Within DFT (r2SCAN), vacancy-mediated Rh diffusion in Ti5Si3 (space group P63/mcm, #193) (on the Ti sublattice, in a pair with one Ti vacancy) is found to have a Rh magnetic moment at the saddle point of 0 Bohr magnetons, a relaxation volume ΔV_rel at the transition state of 0.8 Å3, a minimum Rh-Si distance at the transition state of 2.26 Å and a minimum Rh-Ti distance at the transition state of 2.56 Å.